Calculated properties

Formula	Case	Method	Remark	A_iso(¹⁷⁷Hf) [MHz]	¹⁷⁷Hf anisotropic hyperfine parameter b (A∥ = a + 2b) [MHz]
monoclinic HfO2	niobium–tin complex (Nb(Hf)–Sn(Hf)), charge -2, spin 1/2, about C1 symmetry, nucleus: Hf with 7 O at 2.06 to 2.26 Å, 3.42 Å from the atom with the most spin	DD-PBE0 on HSE06 geometries	hardly checked against measurements for such a metal; the isotropic part lacks core polarization	7.18	0.17